crystal & space group & method & result \\
\hline
α-AgGaO2 & R-3m & r2SCAN & square root of the per-axis mean-square displacement (MSD) of Ag at 298 K 0.088 Å; square root of the per-axis mean-square displacement (MSD) of Ga at 298 K 0.066 Å; square root of the per-axis mean-square displacement (MSD) of O at 298 K 0.073 Å \\
Au$_{7}$P$_{10}$I & #162 & r2SCAN & square root of the per-axis mean-square displacement (MSD) of Au at 298 K 0.113 Å; square root of the per-axis mean-square displacement (MSD) of P at 298 K 0.079 Å; square root of the per-axis mean-square displacement (MSD) of I at 298 K 0.154 Å \\
HoPS & Pnma & r2SCAN & square root of the per-axis mean-square displacement (MSD) of Ho at 298 K 0.072 Å; square root of the per-axis mean-square displacement (MSD) of P at 298 K 0.081 Å; square root of the per-axis mean-square displacement (MSD) of S at 298 K 0.073 Å \\
orthorhombic Fe$_{3}$B & #62 & r2SCAN & square root of the per-axis mean-square displacement (MSD) of Fe at 298 K 0.064 Å; square root of the per-axis mean-square displacement (MSD) of B at 298 K 0.073 Å \\
MnPtF$_{6}$ & #148 & r²SCAN+U & square root of the per-axis mean-square displacement (MSD) of Mn at 298 K 0.101 Å; square root of the per-axis mean-square displacement (MSD) of Pt at 298 K 0.088 Å; square root of the per-axis mean-square displacement (MSD) of F at 298 K 0.127 Å \\
Ti$_{6}$O & #162 & r2SCAN & square root of the per-axis mean-square displacement (MSD) of Ti at 298 K 0.072 Å; square root of the per-axis mean-square displacement (MSD) of O at 298 K 0.070 Å \\
Rb$_{2}$Zn$_{3}$S$_{4}$ & #72 & r2SCAN & square root of the per-axis mean-square displacement (MSD) of Rb at 298 K 0.151 Å; square root of the per-axis mean-square displacement (MSD) of Zn at 298 K 0.116 Å; square root of the per-axis mean-square displacement (MSD) of S at 298 K 0.112 Å \\
Sr$_{3}$CaS$_{4}$ & #123 & r²SCAN+rVV10 & square root of the per-axis mean-square displacement (MSD) of Sr at 298 K 0.088 Å; square root of the per-axis mean-square displacement (MSD) of Ca at 298 K 0.101 Å; square root of the per-axis mean-square displacement (MSD) of S at 298 K 0.092 Å \\
Pd$_{9}$Si$_{2}$ & #62 & r2SCAN & square root of the per-axis mean-square displacement (MSD) of Pd at 298 K 0.083 Å; square root of the per-axis mean-square displacement (MSD) of Si at 298 K 0.093 Å \\
AgZnCr$_{4}$Se$_{8}$ & #216 & r2SCAN & square root of the per-axis mean-square displacement (MSD) of Ag at 298 K 0.112 Å; square root of the per-axis mean-square displacement (MSD) of Zn at 298 K 0.106 Å; square root of the per-axis mean-square displacement (MSD) of Cr at 298 K 0.092 Å; square root of the per-axis mean-square displacement (MSD) of Se at 298 K 0.093 Å \\
CuTh$_{2}$(PO$_{4}$)$_{3}$ & #15 & r2SCAN & square root of the per-axis mean-square displacement (MSD) of Cu at 298 K 0.136 Å; square root of the per-axis mean-square displacement (MSD) of Th at 298 K 0.070 Å; square root of the per-axis mean-square displacement (MSD) of P at 298 K 0.075 Å; square root of the per-axis mean-square displacement (MSD) of O at 298 K 0.110 Å \\
Ba$_{2}$Cu$_{2}$GaF$_{12}$ & #2 & r2SCAN & square root of the per-axis mean-square displacement (MSD) of Ba at 298 K 0.101 Å; square root of the per-axis mean-square displacement (MSD) of Cu at 298 K 0.084 Å; square root of the per-axis mean-square displacement (MSD) of Ga at 298 K 0.082 Å; square root of the per-axis mean-square displacement (MSD) of F at 298 K 0.112 Å \\